Simulation summary

Formula; Space group; System; Theory; 3rd-order/2nd-order force ratio in percent for thermal displacements with classical statistics; Four-phonon scattering as a percentage of all scattering of heat-carrying phonons; Percentage contribution of tunneling to thermal conductivity
Sn2MnLa6S14; No. 143; evaluated at temperature T = 600 K; DFT (r2SCAN); 25; 11; 34
CrLaSrO4; No. 107; evaluated at temperature T = 300 K; r2SCAN+U; 13; 10; 6